Calculated properties

Calculations on NbBO4 [I41/amd] (gap: HSE06) with the Bethe-Salpeter equation (on r2SCAN's bands, from HSE06's gap) yield an excitation energy of the lowest bright exciton (using the HSE06 band gap) of 3.74 eV.
Calculations on AcNaO₂ [P2₁/c] (gap: HSE06) with the Bethe-Salpeter equation (on r2SCAN's bands, from HSE06's gap) yield an excitation energy of the lowest bright exciton (using the HSE06 band gap) of 4.40 eV.